Calculated properties

Compound; Method; Phonon-limited electrical resistivity at 300 K [micro-ohm cm]; Phonon-limited electron mean free path at 300 K [nm]
Cu3Au-type PtNi3; phonons alone in PBEsol, with the spins held in order, at 300 K; 3.70; 34.2